Q: What does HSE06 hybrid DFT give for Pt3Tl [Pm-3m]?
A: The volume is 17 A^3/atom.

Q: What does DFT (PBEsol) give for CuAl2AsSe2 [I-4m2, tetragonal]?
A: The average electron effective mass is 0.13 m0.

Task: estimate the rev-vdW-DF2 result for Ni3Zn3Al [R-3m, rhombohedral].
Answer: ΔEf -0.3 eV per atom

Q: What does DFT (PBEsol) give for Cu2TlAlTe4 [I-42m, tetragonal]?
A: The volume is 29 A^3/atom.

Q: What does PET-MAD-S 1.6 (machine-learned potential) give for Fr2PdPtH4 [Amm2, orthorhombic]?
A: The polycrystalline transverse sound velocity is 1.140 km/s and the Debye temperature ΘD from the average sound velocity is 131.5 K.

Q: What does SevenNet-l3i5 (machine-learned potential) give for Ti2VMoC4 [R3m, rhombohedral]?
A: The single-crystal elastic constant C44 is 44.69 GPa, the Voigt-Reuss-Hill Poisson ratio ν_VRH is 0.357, the aggregate compressional wave velocity VP is 7.988 km/s, the polycrystalline transverse sound velocity is 3.767 km/s and the Debye temperature ΘD from the average sound velocity is 586.8 K.

Q: What does HSE06 hybrid DFT give for BaPt3 [R-3m, rhombohedral]?
A: The compression modulus is 88 GPa.

Task: estimate the vdW-DF3-opt1 result for Na2Mg2PBi [P4mm, tetragonal].
Answer: theoretical E_gap 0.4 eV